DFT results

With optB86b-vdW, we obtain for the halfway point between AbBcBbA BcCaCcB and AbBcBbA CaAbAaC stacking in a parallel bilayer of MoSi2N4 (in-plane lattice strained +4% along both axes, site letters run upward, cations lowercase and anions uppercase) (remark: not checked against measurements) a ΔE relative to AbBcBbA BcCaCcB stacking of 16.28 meV per unit cell and an interlayer spacing d (between the facing atomic planes) of 3.062 Å. Calculations on v_Zn-W_In in IGZO (InGaZnO4) (P2/m, no. 10) (Ga and Zn ordered in rows, charge 0, spin 1/2, on the In site with 6 O at a mean 2.19 Å, about C1 symmetry, nucleus: W with 7 O at 1.87 to 2.60 Å, part of the defect and with the most spin) with HSE06 (remark: transition-metal guests' couplings missed their lab check; sensitive to the k-mesh; much of the isotropic part may be the PAW potential's error; the PAW potential made test molecules' isotropic parts too large; the orbital term is left out, and may be large; the isotropic part lacks core polarization; in a test radical the isotropic part was over 25% off the all-electron value) yield a tungsten-183 principal hyperfine parameter of least magnitude of -106 MHz, an intermediate-magnitude principal value of A(¹⁸³W) of -152 MHz and a ¹⁸³W principal hyperfine coupling constant of largest magnitude of -230 MHz.